{"compound": "surface reaction Ta(CH₃)₃Cl₂* + Si* ⟶ Ta(CH₃)₃Cl* + SiCl* over Si-terminated TaSi₂(101̄2) with 11.8 nm⁻² of preadsorbed Si", "system": "cell cross-section 1.53 nm^2", "method": "rev-vdW-DF2", "remark": "the saddle has no imaginary mode on a rigid slab; the barrier may be too low, as DFT didn't follow the whole path; DFT didn't follow the whole path", "Ta-Cl bond length in the transition state (breaking bond) [Å]": 2.90, "dTS(Cl-Si), forming bond [Å]": 2.26, "net Bader charge on the adsorbate in the activated complex [e]": -0.02, "ΔZPE‡ (forward) [eV]": -0.02}
{"compound": "Ta(CH₃)₃Cl₂* → Ta(CH₃)₃Cl* + Cl* on H-precovered, Al-terminated Al₃Ta(110) (17.2 H/nm²)", "system": "cell cross-section 1.4 nm^2", "method": "rev-vdW-DF2", "remark": "the barrier may be too high, as the path starts above the reactants' lowest state; the surface itself rearranges; the layer rearranges into a higher form than its reference, and a lower one may exist; the search may have missed a lower arrangement of the layer; may include a further rebuilding of the surface", "Ta-Cl bond length in the transition state (breaking bond) [Å]": 3.21, "magnitude of the imaginary frequency at the transition state in the rigid-slab approximation [cm⁻¹]": 36, "net Bader charge on the adsorbate in the activated complex [e]": -0.30, "ΔZPE‡ (forward) [eV]": -0.03}